TM gives an Ag substitutional on Ni (Ag_Ni) in TaNi intermetallic [P6₃/mmc, #194] (1 in 18) a density of states within about 0.4 eV of the Fermi energy of 1.083 states/eV per atom.